Calculated properties

Ni3CoTi4 (space group #8) / GGA-PBEsol / DOS within ~0.4 eV of EF: 0.860 states/eV per atom
Ta2P (space group Pnma) / r²SCAN / DOS within ~0.4 eV of EF: 0.519 states/eV per atom
SnAuSb (space group #198), biaxially strained by +3% in the (001) plane / revTPSS / DOS within ~0.4 eV of EF: 0.452 states/eV per atom
SnGa2Co3Ge (space group #15), spin-unpolarized / r²SCAN / DOS within ~0.4 eV of EF: 0.579 states/eV per atom / ΔE vs. the FM-initialized calculation: 67.79 meV per Co atom
AgInSe2 (space group R3m), Pm order with 50% unlike pairs / OFR2 / DOS within ~0.4 eV of EF: 0.165 states/eV per atom
Al5NbTi6 (space group #65) / r²SCAN / DOS within ~0.4 eV of EF: 0.778 states/eV per atom
Ir3Fe (space group Cmcm), +2% biaxial strain in the (001) plane / r²SCAN / DOS within ~0.4 eV of EF: 0.867 states/eV per atom / highest spin magnetic moment among all atomic sites: 3.082 μB
V2Pt3S3Se7 (space group P3m1) / rev-vdW-DF2 / DOS within ~0.4 eV of EF: 0.477 states/eV per atom / degree of spin polarisation around EF: 64.51 % / highest spin magnetic moment among all atomic sites: 1.423 μB
SnNb2Ba3O9 (space group #164) / vdW-DF3-opt1 / DOS within ~0.4 eV of EF: 0.291 states/eV per atom
Sn4SSe6Te (space group P3m1), +4.5% uniaxial strain along [11-20], other dimensions held / HSE06+D3(BJ) / DOS within ~0.4 eV of EF: 0.088 states/eV per atom
Nb4V9 (space group #166) / HSE / DOS within ~0.4 eV of EF: 0.805 states/eV per atom
InCuPdZr (space group #215) / GGA-PBEsol / DOS within ~0.4 eV of EF: 0.405 states/eV per atom
Ni4TaZr2Si4 (space group #44) / SOGGA / DOS within ~0.4 eV of EF: 0.489 states/eV per atom
Sc8Pt4Cu2ZnCd (space group P2/m), -1.6% biaxial strain in the (001) plane / r2SCAN+SOC / DOS within ~0.4 eV of EF: 0.560 states/eV per atom
Ni8Pt2Co (space group #12) / HSE / DOS within ~0.4 eV of EF: 0.344 states/eV per atom / degree of spin polarisation around EF: -35.62 % / highest spin magnetic moment among all atomic sites: 2.181 μB
Fe6MoTi5 (space group #71) / GGA-PBEsol / DOS within ~0.4 eV of EF: 0.857 states/eV per atom / degree of spin polarisation around EF: 31.08 % / highest spin magnetic moment among all atomic sites: 0.537 μB
PbCoZrLi (space group #131) / HSE / DOS within ~0.4 eV of EF: 0.339 states/eV per atom / degree of spin polarisation around EF: -15.06 % / highest spin magnetic moment among all atomic sites: 1.703 μB
PbGe14Si (space group #156) / DFT-LDA / DOS within ~0.4 eV of EF: 0.126 states/eV per atom
PdNiNb (space group #59) / rMS-RPBEl / DOS within ~0.4 eV of EF: 0.692 states/eV per atom
Fe7Zr4Ge6 (space group #229) / r²SCAN / DOS within ~0.4 eV of EF: 0.919 states/eV per atom / degree of spin polarisation around EF: -29.53 % / highest spin magnetic moment among all atomic sites: 2.139 μB
AlGaInSb3 (space group #8) / r²SCAN / DOS within ~0.4 eV of EF: 0.444 states/eV per atom
Cu2AgO4 (space group #74), biaxially strained by -0.5% in the (010) plane / MS0 / DOS within ~0.4 eV of EF: 0.413 states/eV per atom
ZrV3S5Te3 (space group P3m1), on the lattice of ZrMo3S5Te3 / HSE06+D3(BJ) / DOS within ~0.4 eV of EF: 0.193 states/eV per atom / degree of spin polarisation around EF: 41.55 % / highest spin magnetic moment among all atomic sites: 1.359 μB
RuCo3Ni2Si4 (space group #25) / r²SCAN / DOS within ~0.4 eV of EF: 0.530 states/eV per atom / configurational energy (P2/m ordering taken as zero): -15.51 meV/atom
Pt4Ca4Si3Ge (space group #146) / DFT-LDA / DOS within ~0.4 eV of EF: 0.291 states/eV per atom
TiW2 (space group P63/mmc) / BEEF-vdW / DOS within ~0.4 eV of EF: 0.612 states/eV per atom
Al5CoRu5Ta (space group #119) / OFR2 / DOS within ~0.4 eV of EF: 0.569 states/eV per atom
ScGeTe4 (space group Cmc21), at 6 GPa / v2-sregTM / DOS within ~0.4 eV of EF: 0.380 states/eV per atom
Hf10In6N (space group P-31m) / GGA-PBEsol / DOS within ~0.4 eV of EF: 0.749 states/eV per atom
Mo3VS7Se (space group #156) / rVV10 / DOS within ~0.4 eV of EF: 0.148 states/eV per atom / degree of spin polarisation around EF: -35.55 % / highest spin magnetic moment among all atomic sites: 0.790 μB
CuNa2SbS4 (space group #38) / r²SCAN / DOS within ~0.4 eV of EF: 0.537 states/eV per atom / configurational energy (I-42m ordering taken as zero): 132.0 meV/atom
Sb3Ga3N5As (space group P3m1), +0.5% biaxial strain in the (0001) plane / HSE06+D3(BJ) / DOS within ~0.4 eV of EF: 0.152 states/eV per atom